a Si dangling bond (backed by three O) with added F near the interface of SiO2 on Si(001) (model 3) (3.6 Å into the amorphous SiO2 from interface 2) was studied in HISS (remark: one site in one model; shallow levels aren't counted; a lower structure may be missing), where its stable charge across the gap of Si equals 0.00 e. Within r²SCAN, a Si dangling bond (backed by two Si and one O) with added OH near the interface of HfO2/SiO2 on Si(001) (0.6 Å into the Si from interface 1, the upper (001) face of Si against SiO2) (remark: one site in one model; shallow levels aren't counted; a lower structure may be missing) is found to have a stable charge across the gap of Si of 0.00 e.